DFT results

Compound  Case  Method  Remark  Initial-state Bader charge of Zr (no core hole) [e]  q_Bader(Zr) with the core hole (hole charge included) [e]
hydroxyl-covered monoclinic ZrO2(-111) with a bridging OH density of 4.5 × 10¹⁴ cm⁻²  surface Zr atom (bonded to 6 O, and to N of the adsorbate; 1.5 Å below the adsorbate-free surface's top heavy atom) beside the adsorbed product of the step O-Zr(NMe2)3* + H2O → O-Zr(NMe2)2(OH)* + HNMe2 (earlier: Zr(NMe2)4 binds at O-H and loses NMe2 as HNMe2), 0.75 nm⁻² coverage  r2SCAN on r2SCAN+rVV10 geometries  the product may have lower forms  2.65  2.68